1. Ti8Si5Ge3 in C2/m, monoclinic, -3% biaxial (100) strain at constant perpendicular cell length: MACE-MPA-0 (machine-learned potential) (remark: doubtful) strain-induced change in total energy 31.27 meV/atom, average in-plane stress (tensile positive) -12.25 GPa
2. TlHgAsCl in P3m1, trigonal, under 2 GPa pressure: r²SCAN (remark: doubtful) density of electronic states g(E) within roughly 0.2 eV on either side of the Fermi level 0.175 states/eV per atom, average Fermi velocity 9.250 10⁵ m/s
3. SiGe2N4 in P2_1/m, monoclinic: GGA-PBEsol shortest center-to-vertex distance in the N coordination polyhedron 1.734 Å, longest N bond length in the first coordination shell 1.866 Å
4. D023 MnPd3 in I4/mmm, spins ferromagnetic: r²SCAN (remark: doubtful) density of electronic states g(E) within roughly 0.4 eV on either side of the Fermi level 0.619 states/eV per atom, spin polarisation of the electronic states near the Fermi level -25.04 %
5. Zr4HfSe10 in R-3m, rhombohedral: r²SCAN mass per unit volume 6.585 g/cm^3, mean NN distance 2.678 Å, cell parameter a 5.007 Å, c-axis length 46.45 Å, ⟨dNN⟩ (Se site, 4-fold coordination) 2.860 Å
6. GaAlP2 in P3m1, trigonal: MACE-MPA-0 (machine-learned potential) atomic volume 20.9 Å^3/atom
7. NiCoSi4 in P4/mmm, tetragonal, +2% (001) biaxial strain: r2SCAN+rVV10 density of electronic states g(E) within roughly 0.2 eV on either side of the Fermi level 0.171 states/eV per atom, strain-induced change in total energy 7.722 meV/atom, average in-plane stress (tensile positive) 4.669 GPa
8. Ba2ZrTiO6 in P4/mmm, +1% uniaxial strain along [001]: r²SCAN (remark: doubtful) directional harmonic mean hole mass ⟨1/mh*⟩⁻¹ 1.322 m0
9. Ni3Pd2PtSi3 in Pm, monoclinic, -1% (001) biaxial strain: r2SCAN+rVV10 density of electronic states g(E) within roughly 0.2 eV on either side of the Fermi level 0.216 states/eV per atom
10. VCoSr2O6 in P4/mmm, tetragonal: GGA-PBEsol density of electronic states g(E) within roughly 0.2 eV on either side of the Fermi level 0.414 states/eV per atom, spin polarisation of the electronic states near the Fermi level -57.93 %, largest single-site spin moment (m_max) 1.586 μB
11. M'-TaLuO4 in P2/c, monoclinic: SCAN (remark: doubtful: it includes the strain energy of another functional's geometry) formation energy -3.55 eV atom⁻¹
12. tetragonal SiS2 in I-42d, tetragonal, +0.75% (001) biaxial strain: PET-OMat-S (machine-learned potential) lowest optical phonon frequency at Γ (imaginary shown as negative) 106.3 1/cm
13. FeS in P6_3/mmc, hexagonal: SevenNet-l3i5 (machine-learned potential) (remark: doubtful: it includes the strain energy of another functional's geometry) formation energy -0.28 eV atom⁻¹ [experiment: FeS (α, iron-rich pyrrhotite): formation enthalpy -100 kJ/mol]
14. Mo2SSe3, nanosheet, in-plane εxx = εyy = +0.75%: GGA-PBE (remark: doubtful) directional harmonic mean hole mass ⟨1/mh*⟩⁻¹ 0.608 m0
15. Nb2PbO6 in R3, rhombohedral: GGA-PBEsol cell parameter a 10.47 Å, c-axis length 11.49 Å, mass per unit volume 6.702 g/cm^3, mean NN distance 1.973 Å [experiment: Nb2PbO6 (changbaiite, R3m): density 6.48 g/cm³]
16. WTa3N4 in Imm2, orthorhombic, +2% (010) biaxial strain: LAK density of electronic states g(E) within roughly 0.2 eV on either side of the Fermi level 0.255 states/eV per atom